## amorphous InGaZnO4 (cooled at 3 K/ps), O atom (bonded to 1 Ga and 3 Zn; 2.80 Å from the defect) at an O vacancy holding one H (charge -1; as H on metal; the missing O was bonded to 2 In, 1 Ga and 1 Zn; nearest metals Zn at 1.7 Å, Ga at 1.7 Å, In at 2.0 Å, In at 2.3 Å and Zn at 3.2 Å)
r2SCAN meta-GGA results
remark: such values missed their lab check; a learned potential made the glass; it may ionize in a larger cell; metals trap two of the electrons, and in HSE06 such forms are almost never as stable as charge +1
quadrupole coupling C_Q of ¹⁷O: 2.69 MHz
field-gradient asymmetry η: 0.59